First-principles data

Mg-Zn compound MgZn5 (#155) by GGA-PBEsol -> ρ_0 × λ (∥ c) 7.610 10⁻¹⁶ Ω m²
Pd-Au-Ag-Sn compound PdAuAgSn2 (#156), same cell size and shape as PdAuCuSn2 by GGA-PBEsol -> ρ_0 × λ (∥ c) 20.99 10⁻¹⁶ Ω m²
barium palladium silver carbide (Ba2PdAgC) (#123) by r²SCAN -> ρ_0 × λ (∥ c) 11.86 10⁻¹⁶ Ω m²
Hf2ZrC2N (#107) by EV93 -> ρ_0 × λ (∥ c) 14.52 10⁻¹⁶ Ω m²
Hf-Ir compound Hf2Ir (#123) by r²SCAN -> ρ_0 × λ (∥ c) 20.96 10⁻¹⁶ Ω m²
nickel germanide (NiGe2) (#140) by GGA-PBEsol -> ρ_0 × λ (∥ c) 11.00 10⁻¹⁶ Ω m²
Sr-Pd-Cu compound SrPdCu2 (#166), same cell size and shape as SrAgCu2 by GGA-PBEsol -> ρ_0 × λ (∥ c) 26.80 10⁻¹⁶ Ω m²
Ti-Au-Zn compound TiAuZn (#164), same cell size and shape as TiRhZn by GGA-PBEsol -> ρ_0 × λ (∥ c) 7.755 10⁻¹⁶ Ω m²
calcium scandium copper silicide (CaScCu2Si2) (#164), same cell size and shape as CaScCu2Ga2 by r²SCAN -> ρ_0 × λ (∥ c) 65.24 10⁻¹⁶ Ω m²
La-Ru-Li compound La2RuLi3 (#166) by GGA-PBEsol -> ρ_0 × λ (∥ c) 17.76 10⁻¹⁶ Ω m²
calcium scandium nickel arsenide (CaScNi2As2) (#164) by r²SCAN -> ρ_0 × λ (∥ c) 70.70 10⁻¹⁶ Ω m²
Ta-Pd compound Ta5Pd (#123) by r²SCAN -> ρ_0 × λ (∥ c) 15.04 10⁻¹⁶ Ω m²